With PBEsol at r2SCAN's lattice, we obtain for the H$_\text{i}$–N$_\text{O}$ complex in monoclinic hafnium oxide (P2$_{1}$/c, #14) (charge 0, at a 3-fold site of O, C1 symmetry, local vibrational mode: the 2nd highest of 2, a bend or wag of H across its bond to N) a harmonic vibrational frequency of 858 cm⁻¹.
With transition-state theory on optB88-vdW//r2SCAN+rVV10, we obtain for bis(tert-butylimido)bis(dimethylamido)molybdenum adsorbed on a full inhibitor layer of aniline (bound by aniline + OH* → C6H6N* + H2O; 4.5 per nm²) on OH-terminated amorphous Al$_{2}$O$_{3}$ (7.2 OH nm⁻²) (in-plane cell area 1.11 nm², pressure of the gas 10 Pa) (remark: not checked against measurements; crowded by its periodic images; one patch of a glass that a learned potential made; the slab has a lower form; with estimated vibrations) a lg θ$_{eq}$ for molecular adsorption at 250 °C, with no reactions considered of -6.0.
Calculations on a stack of orthorhombic Hf0.5Zr0.5O2 between W(001) electrodes with 6.0 more O per nm² with HSE06 (remark: one small model of the interface) yield a sheet density of Bader electrons gained by the electrode of -7.52 per nm².
With optB88-vdW//rev-vdW-DF2, we obtain for the reaction Al(CH3)3* → Al(CH3)2* + CH3* on Al/Ni-terminated NiAl(110) precovered with 1.8 (Cp) per nm² (1.64 nm² cell) (remark: the same calculation in rev-vdW-DF2 missed its lab check on clean surfaces' barriers) a barrier height from the adsorbed reactant to the transition state of 0.47 eV and a transition-state energy relative to the gas-phase reactant of -0.66 eV.
With DD-r2SCAN, we obtain for the V$_\text{Si}$–V$_\text{C}$ complex in 4H-silicon carbide (C_h–Si_k site pair, total magnetization 0 μ_B (q = -2) and 1 μ_B (q = -3)) (remark: such values missed their lab check) an emission bandwidth at 0 K for hole capture by a center of charge -3 of 0.36 eV.
Calculations on the surface reaction CH$_{3}$N(CH)N_ads → CH$_{3}$NN_ads + CH_ads over Pt(111) with harmonic transition-state theory on optB88-vdW//rev-vdW-DF2 (remark: the same calculation in rev-vdW-DF2 missed its lab check on barriers) yield a log₁₀ of the forward rate constant k$_{f}$ (s⁻¹) at 200 °C of 6.5, a log₁₀ of the forward rate constant k$_{f}$ (s⁻¹) at 300 °C of 7.9, a log₁₀ of the forward rate constant k$_{f}$ (s⁻¹) at 400 °C of 8.8 and a log10 of the site-normalized backward rate constant in s⁻¹ at unit coverages, 300 °C of 0.1.
Calculations on an isolated pair of neutral Si and Y atoms (lowest electronic state found, head-on collision, by centre-of-mass energy) with scalar-relativistic LDA (remark: not checked against measurements) yield an internuclear separation at closest approach for E = 1 eV of 1.809 angstrom, an internuclear separation at closest approach for E = 3 eV of 1.715 angstrom, an internuclear separation at closest approach for E = 10 eV of 1.525 angstrom, an internuclear separation at closest approach for E = 30 eV of 1.298 angstrom, an internuclear separation at closest approach for E = 100 eV of 1.023 angstrom and an internuclear separation at closest approach for E = 300 eV of 0.750 angstrom.
With scalar-relativistic LDA, we obtain for the carbon–lead neutral-atom pair in isolation (zero of energy at infinitely separated atoms, lowest electronic state obtained) (remark: not checked against measurements; lacks spin-orbit coupling, which matters here) an interatomic potential at 0.8 Å of 155.3 eV, an interatomic potential at 0.9 Å of 94.51 eV, an interatomic potential at 1 Å of 57.92 eV, an interatomic potential at 1.1 Å of 35.09 eV, an interatomic potential at 1.2 Å of 20.51 eV and an interatomic potential at 1.3 Å of 11.13 eV.
Calculations on W substitutional at the Hf site of freestanding single-layer 1T-HfS$_{2}$ with dielectric-dependent range-separated hybrid r2SCAN (remark: such values missed their lab check) yield a transition level ε(-/0) measured from the VBM of 1.84 eV, a transition level ε(-/0) measured down from the CBM of 1.22 eV and an ε(0/-1) vs. vacuum of -5.66 eV.
With r2SCAN, we obtain for the Cl_O defect in a-In-Ga-O (In/Ga = 1/2) (replacing O that was bonded to Ga at 1.88, 1.94, 2.03 and 2.07 Å, Fermi energy at the conduction band edge, with respect to ½Cl$_{2}$ and ½O$_{2}$) (remark: a learned potential made the glass; not checked against measurements; one site in one model; includes a lasting rearrangement of the glass) an E$_{f}$ (q = +1) of 2.97 eV and an E$_{f}$ (q = -1) of 4.43 eV.
Calculations on AlHMe2 adsorbed on bare Cu(111) (adsorbed without dissociation, 1.14/nm²) with r2SCAN+rVV10 yield a length of the shortest adsorbate-to-surface Al-Cu bond of 2.49 angstrom, a length of the shortest adsorbate-to-surface H-Cu bond of 1.59 angstrom, a largest change in Al-H bond length on adsorption of 0.250 angstrom and a largest change in Al-C bond length on adsorption of 0.022 angstrom.
Calculations on an O atom (bonded to 4 In; to 3 In without the defect; 3.71 Å from the defect) at interstitial H (charge -1; as a hydroxyl; nearest metals In at 2.6 Å, In at 2.7 Å, In at 3.0 Å, In at 3.2 Å and In at 3.2 Å) in glassy In$_{2}$O$_{3}$ with r2SCAN (remark: not checked against measurements; a learned potential made the glass; it may ionize in a larger cell; metals trap two of the electrons, and in HSE06 such forms are almost never as stable as charge +1; includes a lasting rearrangement of the glass; without the cell's charged background, about 0.2 eV higher per unit of positive charge; with the core hole its sign may differ) yield an initial-state O 1s core-level binding energy shift relative to the O average in the defect-free film of -0.05 eV and an initial-state contribution to the O 1s binding energy shift, referenced to the same atom with no defect present of 0.06 eV.
With RPBE ΔSCF on r2SCAN+rVV10 geometries, we obtain for a surface Al atom (bonded to 6 Ru and 3 Al, and to S of the adsorbate; 0.2 Å below the adsorbate-free surface's top heavy atom) beside intact adsorbed thiophene on bare (110) face of RuAl (coverage 1.00 × 10¹⁴ cm⁻²) (remark: its lab check passed, but had no case like this; its calibration, in a metal, may not carry over; at best metastable, as a reacted form is lower) a binding energy of the Al 2p3/2 photoemission line (zero at the Fermi level, calibrated using one measured line) of 72.31 eV.
Calculations on the gas-phase dissociative electron attachment e⁻ + SiMe(OEt)3 → Si(OEt)3⁻ + CH3 with B2GP-PLYP-D3(BJ)//ωB97X-D3(BJ) (remark: not checked against measurements) yield a thermochemical threshold E$_{th}$(0 K) of 2.70 eV.
Calculations on the V$_\text{O}$–Al$_\text{Hf}$ complex in HZO (Pc, #7) (polar orthorhombic phase, Hf and Zr in alternate (001) planes, charge 0, spin 1/2, on the O site with 2 Hf and 2 Zr at a mean 2.19 Å, about C1 symmetry, nucleus: Zr with 6 O at 2.03 to 2.26 Å, 3.52 Å from the atom with the most spin) with HSE06 (remark: not checked against measurements) yield an e²qQ/h (⁹¹Zr) of -52.5 MHz and an electric field gradient asymmetry parameter of 0.27.
With r2SCAN+rVV10, we obtain for pseudomorphic Co/Cu(100) (remark: this method missed its lab check on wetting; the reference is hcp Co, though this method puts fcc lower) a formation energy per atom of monolayer 1 relative to the unstrained bulk metal (negative = wetting) of 0.50 eV, an energy per atom to add ML 2, referenced to strain-free bulk metal of -0.10 eV, an energy per atom to add ML 3, referenced to strain-free bulk metal of -0.03 eV and an excess surface energy of the monolayer-covered substrate over the bare substrate, bulk-metal reference of 1.25 J/m².